Computed values

## Na$_2$LiCr$_6$O$_{13}$ in C2/m
PBE+U results
net magnetization: 0.59 μB/atom

## MgSnCSe in R3m, uniaxial strain ∥ [11$\bar{2}$0]: -2.4%, transverse dimensions constant
DFT-HSE06 results
theoretical electronic band gap: 0.18 eV

## W$_2$CSi in R$\bar{3}$m
DFT-PBE results
DOS near E$_F$ (about ±0.2 eV): 0.665 states/eV per atom
Fermi-surface average of v$_F$: 4.915 10⁵ m/s

## ScIn$_2$AlO$_6$ in R3
DFT-PBEsol results
CBM effective mass: 0.33 m₀

## KRb3Ni2O4 in Amm2, +2.4% biaxial strain in the (001) plane, other dimensions held
DFT-PBE results
mean nearest-neighbour distance: 2.167 angstrom
shortest center-to-vertex distance in the O coordination polyhedron: 1.699 angstrom
first-shell O bond distance (max.): 1.704 angstrom

## TaSiC$_2$ in P3m1
PET-OMAD-S (machine-learned potential) results
min. optical phonon freq. at Γ (imag. as negative): 67.23 cm-1

## indium monosulfide in C2/m
PET-OMat-S+D3(BJ) (machine-learned potential) results
min. optical phonon freq. at Γ (imag. as negative): 44.73 cm-1

## CaF2 in Fm-3m
HSE06@PBE results
theoretical minimum direct energy gap: 9.489 eV
experiment: smallest direct gap = 11.7 eV (fluorite, single crystal, Γ15-Γ1 interband transition, above exciton peak, reflection spectra)

## Cd$_2$AsCl in R$\bar{3}$m
DFT-PBE results
cell volume per atom: 24.7 Å³/atom

## Ag2PbGeSe4 in I-4
MACE-MPA-0 (machine-learned potential) results
formation energy per atom: -0.26 eV atom⁻¹

## ZnCNi$_3$ in Pm$\bar{3}$m
DFT-PBEsol results
DOS near E$_F$ (about ±0.2 eV): 0.807 states/eV per atom

## Pb$_2$TiHfO$_6$ in Amm2, under 3 GPa
DFT-PBE results
theoretical minimum direct energy gap: 2.296 eV